Within rev-vdW-DF2, BH3 on the (321) surface of molybdenum precovered with 3.6 N(CH3)2 species per nm² (surface cell area 1.11 nm²) (remark: this method missed its lab check on clean surfaces) is found to have a ΔE_ads (negative for stable adsorption) of -2.67 eV and an E_ads − E_ads(clean surface), positive if weaker of 0.21 eV.
Within optB88-vdW//rev-vdW-DF2, Si3H8 adsorbed on Si-terminated IrSi(011) (axes b < a < c) precovered with 2.5 CH2CHCH2 per nm² (surface cell area 1.57 nm²) (remark: the same calculation in rev-vdW-DF2 missed its lab check on clean surfaces; it may split as it lands) is found to have a ΔE_ads (negative for stable adsorption) of -0.59 eV.
adsorbed Si2H6 on Si-terminated NiSi2(111) carrying 8.7 pre-adsorbed Cl per nm² (surface cell area 1.15 nm²) was studied in RPBE//rev-vdW-DF2 (remark: the same calculation in rev-vdW-DF2 missed its lab check on clean surfaces; the surface itself rearranges), where its ΔE_ads (negative for stable adsorption) equals 0.15 eV and its E_ads − E_ads(clean surface), positive if weaker equals -0.05 eV.
SiH3N(CH3)2* on (CH3)3CN-precovered Si-terminated t-MoSi2(112) (2.4 (CH3)3CN per nm²) (surface cell area 1.65 nm²) was studied in optB88-vdW//rev-vdW-DF2 (remark: the same calculation in rev-vdW-DF2 missed its lab check on clean surfaces), where its ΔE_ads (negative for stable adsorption) equals -0.52 eV.
MgCp2 adsorbed on bare wurtzite ZnO(10-10) (non-dissociative adsorption, θ = 0.75 nm⁻²) was studied in ωB97M-V//r²SCAN+rVV10 (remark: not checked against measurements; partly dissociated, with a bond stretched by over 18%), where its binding energy to the surface (negative if bound) equals -3.26 eV.
AlCl3 adsorbed on Al/Sc-terminated Al3Sc(111) precovered with 2.5 (MeCp) per nm² (surface cell area 2.03 nm²) was studied in r²SCAN+rVV10//rev-vdW-DF2 (remark: the same calculation in rev-vdW-DF2 missed its lab check on clean surfaces; the surface itself rearranges; the layer rearranges into a higher form than its reference, and a lower one may exist; an adsorbed state may be short-lived; it may split as it lands; may include a further rebuilding of the surface), where its ΔE_ads (negative for stable adsorption) equals -1.48 eV.
Within ωB97M-V//r²SCAN+rVV10, MgCp2 adsorbed on bare monoclinic HfO2(001) (non-dissociative adsorption, θ = 0.95 nm⁻²) (remark: not checked against measurements; partly dissociated, with a bond stretched by over 18%; the surface is metastable, as it has a lower form; a bond of the surface opens) is found to have a binding energy to the surface (negative if bound) of -3.04 eV.
ZnEt2 adsorbed on Ge(110), with one H on each top Ge atom (non-dissociative adsorption, θ = 0.74 nm⁻²) was studied in HSE06-D3//r²SCAN+rVV10 (remark: not checked against measurements), where its binding energy to the surface (negative if bound) equals -0.55 eV.
adsorbed H2 on the mixed Ru/Si-terminated (110) surface of CsCl-type RuSi with a precoverage of 6.2 P atoms per nm² (surface cell area 0.97 nm²) was studied in rev-vdW-DF2 (remark: this method missed its lab check on clean surfaces), where its ΔE_ads (negative for stable adsorption) equals -0.09 eV.
adsorbed CH3CN on the Si-terminated (111) surface of CoSi2 at a preadsorbed Si coverage of 16.1 atoms nm⁻² (surface cell area 1.12 nm²) was studied in RPBE//rev-vdW-DF2 (remark: the same calculation in rev-vdW-DF2 missed its lab check on clean surfaces), where its ΔE_ads (negative for stable adsorption) equals -0.24 eV and its E_ads − E_ads(clean surface), positive if weaker equals 0.16 eV.
Within rev-vdW-DF2, CH3NCH2 adsorbed on Si-terminated Mo3Si(110) precovered with 11.8 Si per nm² (1.35 nm² cell) (remark: this method missed its lab check on clean surfaces) is found to have a ΔE_ads (negative for stable adsorption) of -1.91 eV and an E_ads − E_ads(clean surface), positive if weaker of -0.23 eV.
atomic F on Si-terminated PtSi(011) (b < a < c setting) with 12.7 Pt per nm² preadsorbed (surface cell area 1.58 nm²) was studied in optB88-vdW//rev-vdW-DF2 (remark: the same calculation in rev-vdW-DF2 missed its lab check on clean surfaces; the surface itself rearranges; the layer has a lower arrangement that the search missed; the layer is metastable), where its ΔE_ads (negative for stable adsorption) equals -5.16 eV.
ruthenocene on a clean silver (111) surface (non-dissociative adsorption, θ = 0.87 nm⁻²) was studied in vdW-DF2 (remark: the same calculation in r2SCAN+rVV10 missed its lab check), where its binding energy to the surface (negative if bound) equals -0.44 eV.
N2H4 adsorbed on the Ir(111) surface with 1.2 preadsorbed EtCp ligands per nm² (surface cell area 1.61 nm²) was studied in optB88-vdW//rev-vdW-DF2 (remark: the same calculation in rev-vdW-DF2 missed its lab check on clean surfaces), where its ΔE_ads (negative for stable adsorption) equals -1.39 eV.
Within HSE06-D3//r²SCAN+rVV10, CF3/m-ZrO2(-111) (clean surface) (non-dissociative adsorption, θ = 0.75 nm⁻²) (remark: not checked against measurements; at best metastable, as a reacted form is lower in r2SCAN+rVV10) is found to have a binding energy to the surface (negative if bound) of -1.47 eV.
Within r²SCAN+rVV10//rev-vdW-DF2, adsorbed Si2Cl6 on Si-terminated NbSi2(10-12) carrying 13.7 pre-adsorbed F per nm² (surface cell area 1.53 nm²) (remark: the same calculation in rev-vdW-DF2 missed its lab check on clean surfaces; the surface itself rearranges; may include a further rebuilding of the surface) is found to have a ΔE_ads (negative for stable adsorption) of -0.60 eV and an E_ads − E_ads(clean surface), positive if weaker of -0.05 eV.